[PET-OMat-S (machine-learned potential)] trigonal Al2NP (P3m1, trigonal): bulk modulus = 113 GPa
[MACE-MPA-0+D3(BJ) (machine-learned potential)] trigonal BaRhO6I (P312, trigonal): volume = 15.6 Å³/atom
[HSE] triclinic CsMgBeBr5 (cesium magnesium beryllium bromide) (P1, triclinic): density = 3.291 g/cm³, mean distance to the nearest neighbour = 2.449 Å, lattice constant a = 6.043 Å, lattice constant b = 6.466 Å, lattice constant c = 8.284 Å, mean distance from the Br site to its first shell of neighbours = 2.240 Å
[r²SCAN] rhombohedral BaMg3C4N8 (R-3m, rhombohedral) (remark: doubtful): mean electron effective mass = 0.54 m_e
[HISS] orthorhombic AlNbO4 (aluminum niobium oxide) (Pnc2, orthorhombic) (remark: doubtful): mean electron effective mass = 2.99 m_e
[GGA-PBEsol] orthorhombic Nb2CoSi2 (niobium cobalt silicide) (Immm, orthorhombic): phonon-limited resistivity at 300 K = 30.0 μΩ cm
[r²SCAN] Ca6HfS8 (Fm-3m) (remark: without LO-TO splitting): highest zone-center phonon frequency = 309 cm-1
[GGA-PBEsol] tetragonal intermetallic HfRu2Ti (P4/mmm, tetragonal): density of states within about 0.2 eV of the Fermi level = 0.247 states/eV per atom, Drude plasma energy (mean over directions) = 4.665 eV, Drude plasma energy (in the basal plane) = 4.646 eV, Drude plasma energy (along c) = 4.701 eV, resistivity times mean free path, ρλ (mean over directions) = 16.55 10⁻¹⁶ Ω m², resistivity times mean free path, ρλ (in the basal plane) = 16.68 10⁻¹⁶ Ω m²
[GGA-PBEsol] CsRbCaH4 (I4mm): static dielectric constant = 9.5
[r²SCAN] trigonal Ga4NAs2P (P3m1, trigonal): density of states within about 0.2 eV of the Fermi level = 0.056 states/eV per atom
[GGA-PBEsol] tetragonal intermetallic Ti2Pt3 (I4/mmm, tetragonal): bulk modulus = 228 GPa
[PET-OMAD-S (machine-learned potential)] tetragonal AlB2N3 (P-4m2, tetragonal), (001)-plane biaxial strain: +1.5%: volume = 7.4 Å³/atom
[HSE] hexagonal Ba3NP (P6_3/mmc, hexagonal): calculated band gap = 1.55 eV
[HSE] Au5In (C2/m): volume = 18.1 Å³/atom
[CAM-B3LYP] rhombohedral ZnSiN2 (R3m, rhombohedral), pressurized to 6 GPa: calculated smallest direct gap = 5.561 eV
[PET-OMat-S (machine-learned potential)] trigonal Cd3Zn3S2Se4 (P3m1, trigonal), uniaxial ε_[1-100] = +1.6%, ε⊥ = 0: lowest optical phonon at the zone centre (negative if imaginary) = 26.05 cm⁻¹
[GGA-PBEsol] monoclinic MgV2O6 (magnesium vanadium oxide) (C2/m, monoclinic), uniaxially strained by -3.6% along [100] (remark: doubtful: a label or description may not fit the structure that was computed): lowest optical phonon at the zone centre (negative if imaginary) = 107.2 cm⁻¹, mean electronic relative permittivity = 4.233
[HSE03] rhombohedral In2NAs (R3m, rhombohedral): calculated band gap = 0.00 eV
[GGA-PBEsol] tetragonal Ti2CO (I4_1/amd, tetragonal) (remark: without LO-TO splitting): highest zone-center phonon frequency = 691 cm-1
[PET-OMAD-S (machine-learned potential)] ZrAgAl2 (P4/mmm): elastic constant C44 = 71.58 GPa, Poisson's ratio (Hill average) = 0.283, longitudinal speed of sound in a polycrystal = 5.388 km/s, transverse speed of sound in a polycrystal = 2.963 km/s, elastic Debye temperature = 379.8 K
[MACE-MPA-0 (machine-learned potential)] CdHgSeTe (Pm), -1.6% uniaxial strain along [001]: energy relative to the unstrained cell = 1.019 meV/atom, uniaxial stress, positive in tension = -0.606 GPa
[HSEsol+SOC] tetragonal Sr4CaO5 (strontium calcium oxide) (I4/m, tetragonal): volume = 16.0 Å³/atom
[r²SCAN] cubic intermetallic MnWV4 (F-43m, cubic): volume = 13.9 Å³/atom
[r2SCAN+D3(BJ)] Hg2Cd3S4Se (R3m), +3% biaxial strain in the (0001) plane: calculated band gap = 0.28 eV
[TASK] monoclinic YAgSn2S4 (yttrium silver tin sulfide) (P2/m, monoclinic) (remark: doubtful): hole mass (harmonic mean over directions) = 0.308 m_e
[GGA-PBEsol] tetragonal Mg9InSi2 (magnesium indium silicide) (P4/mmm, tetragonal): formation energy = -0.04 eV/atom
[mBEEF] tetragonal intermetallic ZrPdIn5 (P4/mmm, tetragonal) (remark: doubtful: it includes the strain energy of another functional's geometry): formation energy = -0.38 eV/atom
[GGA-PBEsol] orthorhombic Sr5CaGeO8 (Immm, orthorhombic): static dielectric constant = 16.4
[HSE] BaCaPt2O6 (Amm2): calculated band gap = 2.60 eV
[PET-OMat-S (machine-learned potential)] RuRhGa2 (P4/mmm): volume = 13.9 Å³/atom
[r²SCAN] Ca2SF2 (P-3m1), +1.5% shear strain between [0001] and [1-100]: lowest optical phonon at the zone centre (negative if imaginary) = 155.6 cm⁻¹, mean electronic relative permittivity = 3.174, long-wavelength refractive index (mean over directions) = 1.782
[LDA+SOC] tetragonal Ge3C (P-4m2, tetragonal) (remark: doubtful: it includes the strain energy of another functional's geometry): energy of mixing from Ge and C in the Fd-3m structure = 553.5 meV/atom